Computed values

crystal, space group, system, theory, result
1T-NbSe₂, -, -, r2SCAN meta-GGA, density of states within about 0.4 eV of the Fermi level 0.525 states/eV per atom
LaY2Ga6, P-31m, "neutral La-on-Y antisite, 27-atom cell", DFT (PBEsol), density of states within about 0.4 eV of the Fermi level 0.499 states/eV per atom
Sc3Si, Pnma, -, LDA (VWN), density of states within about 0.4 eV of the Fermi level 1.339 states/eV per atom
Ti-Ta-Co-Al compound Ti₃TaCoAl₅, P4mm, "neutral antisite Co on the Ti sublattice (site 3 of 3), 40-atom supercell", optPBE-vdW, density of states within about 0.4 eV of the Fermi level 0.712 states/eV per atom; spin polarisation near the Fermi level -2.34 %; largest spin moment on one atom 1.265 μB
Zr-Mn-In compound Zr₆MnIn₂, P-62m, "neutral native Zr interstitial, 27-atom supercell", MS-PBEl, density of states within about 0.4 eV of the Fermi level 0.994 states/eV per atom
NiAs-type ScTe, P63/mmc, -, WC, density of states within about 0.4 eV of the Fermi level 0.791 states/eV per atom
Hf2FeSi2, C2/m, "As substituting for Si (next to 1 Fe, 7 Hf and 1 Si), 1 in 12", r²SCAN+SOC, density of states within about 0.4 eV of the Fermi level 0.504 states/eV per atom
Mg-La-Sn compound MgLaSn, P-62m, -, BEEF-vdW, density of states within about 0.4 eV of the Fermi level 0.796 states/eV per atom
lanthanum palladium gold arsenide La₂Pd₃AuAs₄, P-4m2, "neutral Pd vacancy (5-fold site), 30-atom supercell", HISS, density of states within about 0.4 eV of the Fermi level 0.299 states/eV per atom
magnesium germanide Mg₂Ge, P31m, -, SCAN, density of states within about 0.4 eV of the Fermi level 0.212 states/eV per atom
Hf2TiNi4Ge4, Immm, -, vdW-DF3-opt2, density of states within about 0.4 eV of the Fermi level 0.460 states/eV per atom
Ru-Fe-Rh-Ga compound RuFeRhGa, F-43m, -, r2SCAN meta-GGA, density of states within about 0.4 eV of the Fermi level 0.475 states/eV per atom; spin polarisation near the Fermi level 49.54 %; largest spin moment on one atom 3.262 μB
Ge₅Si₄C, Imm2, "neutral antisite Si on the Ge sublattice (site 2 of 5), 50-atom supercell", DFT-LDA, density of states within about 0.4 eV of the Fermi level 0.072 states/eV per atom
ordered ZrSiTe₀.₅Se₀.₅, P4mm, -, DFT (PBEsol), density of states within about 0.4 eV of the Fermi level 0.166 states/eV per atom
Ti-Ni compound Ti₆Ni₇, R-3m, -, r2SCAN meta-GGA, density of states within about 0.4 eV of the Fermi level 1.023 states/eV per atom
yttrium gold silicide YAuSi, P31m, "Li-on-Au substitution, site fraction 1/9", HSE03, density of states within about 0.4 eV of the Fermi level 0.150 states/eV per atom